Crystal	Symmetry	System	Functional	Remark	Result
W2MoO9	P4/mmm	at 10 GPa	GGA-PBEsol	-	electronic DOS in a window of about ±0.4 eV centered on the Fermi energy 0.095 states/eV per atom
L10 iron palladium	-	spin-polarized, FM	SCAN	doubtful: it includes the strain energy of another functional's geometry	E_form -0.2 eV per atom